r2SCAN+rVV10 run on monoclinic IrAg2Cl8 (No. 12) finished: total magnetic moment per atom = 0.1 μB per atom
r2SCAN+rVV10 run on Rb4PaNp3Te8 (R-3m) finished: avg. Bader vol. (Rb) = 29.7 Å^3, avg. Bader vol. (Pa) = 24.5 Å^3, avg. Bader vol. (Np) = 24.4 Å^3, avg. Bader vol. (Te) = 49.6 Å^3